First-principles data

Formula, Method, Remark, Thermochemical threshold E_th(0 K) [eV]
gas-phase dissociative electron attachment e⁻ + AsMe2(OtBu) → AsMe2⁻ + OtBu, ωB97M-V//ωB97X-D3(BJ), not checked against measurements, 2.47